Calculated properties

crystal; space group; system; functional; remark; highest Γ-point phonon frequency [cm⁻¹]; measured
ZrSi2-type hafnium digermanide; -; -4.5% biaxial strain in the (010) plane; HSE06; without LO-TO splitting; 284; -
B1 zirconium monocarbide; -; -; PBEsol; without LO-TO splitting; 442; zone-centre TO phonon 13 THz (zone-centre optical mode, TO and LO not distinguished)
NiSn; No. 194; -1.5% uniaxial strain along [0001]; WC; without LO-TO splitting; 300; -
CdHgS2; R3m; -; PBEsol; without LO-TO splitting; 292; -